{"compound": "removal of one fluorine atom from an isolated PtF5 molecule to leave PtF4", "method": "ωB97M-V//ωB97X-D3(BJ)", "remark": "not checked against measurements", "bond cleavage energy at 0 K [eV]": 1.27}
{"compound": "gas-phase dissociation NMe2 → MeN=CH2 + H", "system": "parent molecule: dimethylaminyl radical", "method": "PBE0-D3(BJ)//ωB97X-D3(BJ)", "remark": "not checked against measurements", "bond cleavage energy at 0 K [eV]": 1.56}
{"compound": "removal of one bromine atom from an isolated AlFBr2 molecule to leave AlFBr", "method": "ωB97M-V//ωB97X-D3(BJ)", "remark": "not checked against measurements", "bond cleavage energy at 0 K [eV]": 4.21}
{"compound": "the gas-phase dissociation C6H5I → C6H4I (SMILES Ic1[c]cccc1) + H", "system": "parent molecule: iodobenzene", "method": "B2GP-PLYP-D3(BJ)//ωB97X-D3(BJ)", "remark": "not checked against measurements", "bond cleavage energy at 0 K [eV]": 4.80}
{"compound": "removal of one hydrogen atom from an isolated Al(O)H molecule to leave AlO", "method": "ωB97M-V//ωB97X-D3(BJ)", "remark": "not checked against measurements", "bond cleavage energy at 0 K [eV]": 3.10}
{"compound": "gas-phase dissociation Zr(SiH3)(OMe)3 → Zr(OMe)3 + SiH3", "method": "r2SCAN-D4//ωB97X-D3(BJ)", "remark": "not checked against measurements", "bond cleavage energy at 0 K [eV]": 2.48}
{"compound": "gas-phase dissociation InMe2(OH) → InMe2 + OH", "method": "r2SCAN-D4//ωB97X-D3(BJ)", "remark": "not checked against measurements", "bond cleavage energy at 0 K [eV]": 3.85}
{"compound": "gas-phase dissociation AlMe2(vinyl) → AlMe(vinyl) + CH3", "method": "r2SCAN-D4//ωB97X-D3(BJ)", "remark": "not checked against measurements", "bond cleavage energy at 0 K [eV]": 3.28}
{"compound": "the gas-phase dissociation MeNO2 → CH2NO2 + H", "system": "parent molecule: nitromethane", "method": "B2GP-PLYP-D3(BJ)//ωB97X-D3(BJ)", "remark": "not checked against measurements", "bond cleavage energy at 0 K [eV]": 4.21}
{"compound": "gas-phase dissociation iPr → CH3CH + CH3", "system": "parent molecule: isopropyl radical", "method": "PBE0-D3(BJ)//ωB97X-D3(BJ)", "remark": "not checked against measurements; a ground state's spin is unsure", "bond cleavage energy at 0 K [eV]": 4.17}
{"compound": "gas-phase dissociation ZnEt2(NH3) → ZnEt(NH3) + C2H5", "method": "r2SCAN-D4//ωB97X-D3(BJ)", "remark": "not checked against measurements", "bond cleavage energy at 0 K [eV]": 2.63}
{"compound": "removal of one hydrogen atom from an isolated TaH2F3 molecule to leave TaHF3", "method": "r2SCAN-D4//ωB97X-D3(BJ)", "remark": "not checked against measurements", "bond cleavage energy at 0 K [eV]": 2.83}
{"compound": "removal of one fluorine atom from an isolated CFI3 molecule to leave CI3", "method": "r2SCAN-D4//ωB97X-D3(BJ)", "remark": "not checked against measurements", "bond cleavage energy at 0 K [eV]": 4.11}
{"compound": "the gas-phase dissociation Mo(NtBu)(OH) → Mo(NtBu) + OH", "method": "PBE0-D3(BJ)//ωB97X-D3(BJ)", "remark": "not checked against measurements; a ground state's spin is unsure", "bond cleavage energy at 0 K [eV]": 5.21}
{"compound": "gas-phase dissociation nBu → 1-C4H8 + H", "system": "parent molecule: butyl radical", "method": "ωB97M-V//ωB97X-D3(BJ)", "remark": "not checked against measurements", "bond cleavage energy at 0 K [eV]": 1.40}
{"compound": "removal of one fluorine atom from an isolated SiF3(OH) molecule to leave SiF2(OH)", "method": "B2GP-PLYP-D3(BJ)//ωB97X-D3(BJ)", "remark": "not checked against measurements", "bond cleavage energy at 0 K [eV]": 6.97}
{"compound": "gas-phase dissociation SiH2(OMe)2 → SiH2(OMe) + OCH3", "method": "PBE0-D3(BJ)//ωB97X-D3(BJ)", "remark": "not checked against measurements", "bond cleavage energy at 0 K [eV]": 4.72}
{"compound": "removal of one hydrogen atom from an isolated CH4 molecule to leave CH3", "method": "CCSD(T)//ωB97X-D3(BJ)", "remark": "not checked against measurements", "bond cleavage energy at 0 K [eV]": 4.44}
{"compound": "gas-phase dissociation SnF(dmamp) → Sn(dmamp) + F", "system": "dmamp: 1-dimethylamino-2-methyl-2-propoxo", "method": "B2GP-PLYP-D3(BJ)//ωB97X-D3(BJ)", "remark": "not checked against measurements", "bond cleavage energy at 0 K [eV]": 5.47}
{"compound": "gas-phase dissociation MoCp(CO)2(NO) → MoCp(CO)2 + NO", "method": "PBE0-D3(BJ)//ωB97X-D3(BJ)", "remark": "not checked against measurements", "bond cleavage energy at 0 K [eV]": 3.45}
{"compound": "removal of one bromine atom from an isolated SiHBr2I molecule to leave SiHBrI", "method": "ωB97M-V//ωB97X-D3(BJ)", "remark": "not checked against measurements", "bond cleavage energy at 0 K [eV]": 3.80}
{"compound": "gas-phase dissociation n-C3F7OCF=CF2 → CF2CFOCF2CF2 + CF3", "system": "parent molecule: perfluoro(propyl vinyl ether)", "method": "ωB97M-V//ωB97X-D3(BJ)", "remark": "not checked against measurements", "bond cleavage energy at 0 K [eV]": 4.00}
{"compound": "removal of one hydrogen atom from an isolated MoH3 molecule to leave MoH2", "method": "PBE0-D3(BJ)//ωB97X-D3(BJ)", "remark": "not checked against measurements", "bond cleavage energy at 0 K [eV]": 2.33}
{"compound": "the gas-phase dissociation AlH(NCO) → Al(NCO) + H", "method": "PBE0-D3(BJ)//ωB97X-D3(BJ)", "remark": "not checked against measurements", "bond cleavage energy at 0 K [eV]": 1.61}
{"compound": "the gas-phase dissociation H2SO4 → HOSO3 + H", "system": "parent molecule: sulfuric acid", "method": "r2SCAN-D4//ωB97X-D3(BJ)", "remark": "not checked against measurements", "bond cleavage energy at 0 K [eV]": 4.24}
{"compound": "gas-phase dissociation PH2(SMe) → PH(SMe) + H", "method": "r2SCAN-D4//ωB97X-D3(BJ)", "remark": "not checked against measurements", "bond cleavage energy at 0 K [eV]": 2.97}
{"compound": "removal of one hydrogen atom from an isolated CH2Br2 molecule to leave CHBr2", "method": "r2SCAN-D4//ωB97X-D3(BJ)", "remark": "not checked against measurements", "bond cleavage energy at 0 K [eV]": 3.89}
{"compound": "gas-phase dissociation SeH(OEt) → Se(OEt) + H", "method": "B2GP-PLYP-D3(BJ)//ωB97X-D3(BJ)", "remark": "not checked against measurements", "bond cleavage energy at 0 K [eV]": 2.86}
{"compound": "gas-phase dissociation RuMeF3 → RuF3 + CH3", "method": "CCSD(T)//ωB97X-D3(BJ)", "remark": "not checked against measurements; a ground state's spin is unsure", "bond cleavage energy at 0 K [eV]": 2.09}
{"compound": "dissociation of gaseous Co(OH)2 into Co(OH) and OH", "method": "ωB97M-V//ωB97X-D3(BJ)", "remark": "not checked against measurements; spin-contaminated", "bond cleavage energy at 0 K [eV]": 4.25}
{"compound": "removal of one hydrogen atom from an isolated SiH(NCO) molecule to leave Si(NCO)", "method": "ωB97M-V//ωB97X-D3(BJ)", "remark": "not checked against measurements", "bond cleavage energy at 0 K [eV]": 3.13}
{"compound": "the gas-phase dissociation Ru(chd)(CO)3 → Ru(CO)3 + chd", "system": "chd: 1,3-cyclohexadiene", "method": "B2GP-PLYP-D3(BJ)//ωB97X-D3(BJ)", "remark": "not checked against measurements", "bond cleavage energy at 0 K [eV]": 3.00}